Simulation summary

In5Bi2Te (Fmm2), neutral Bi vacancy, 32-atom cell, from the pure elements by r²SCAN => formation enthalpy 0.61 eV
monoclinic Sn$_2$Ge$_3$ (C2/m), neutral lithium interstitial, 30-atom cell, Ge-rich by LDA (remark: doubtful: it includes the strain energy of another functional's geometry) => formation enthalpy -0.19 eV
tetragonal HfPt$_5$Al (P4/mmm), neutral platinum-on-hafnium antisite, 28-atom cell, from the pure elements by r²SCAN => formation enthalpy 5.45 eV
trigonal Hf$_4$SSe$_5$Te$_2$ (P3m1), neutral hafnium-site vacancy (site 2 of 4), 36-atom cell, from the pure elements by PET-MAD-S 1.6 (machine-learned potential) (remark: doubtful: it includes the strain energy of another functional's geometry) => formation enthalpy 5.30 eV
trigonal Ga$_6$PAs$_2$Sb$_3$ (P3m1), neutral antimony-on-phosphorus antisite, 48-atom cell, from the pure elements by LDA (remark: doubtful: it includes the strain energy of another functional's geometry) => formation enthalpy 0.16 eV
monoclinic Pt$_2$NiAgCu$_8$ (P2/m), neutral copper-on-platinum antisite, 24-atom cell, from the pure elements by r²SCAN+SOC (remark: doubtful: it includes the strain energy of another functional's geometry) => formation enthalpy 0.41 eV
monoclinic Nb$_6$O (C2/m), neutral oxygen-site vacancy, 28-atom cell, Nb-rich by PBEsol => formation enthalpy 0.38 eV
monoclinic Zn$_7$Al (C2/m), neutral aluminum-site vacancy, 32-atom cell, Al-rich by PBEsol (remark: doubtful) => formation enthalpy 0.35 eV
monoclinic Li$_2$TaO$_3$ (C2/m), neutral tantalum-site vacancy, 36-atom cell, from the pure elements by r²SCAN => formation enthalpy -0.64 eV
monoclinic HfSbSe$_4$ (C2/m), neutral hafnium-site vacancy, 36-atom cell, from the pure elements by rev-vdW-DF2 (remark: doubtful: it includes the strain energy of another functional's geometry) => formation enthalpy 7.39 eV
cubic TiRhCuAl (F$\bar{4}$3m), neutral aluminum-on-titanium antisite, 32-atom cell, from the pure elements by PBEsol => formation enthalpy 0.11 eV
SnSi5C6 (Pmm2), neutral Sn vacancy, 48-atom cell, from the pure elements by SevenNet-l3i5 (machine-learned potential) => formation enthalpy 3.36 eV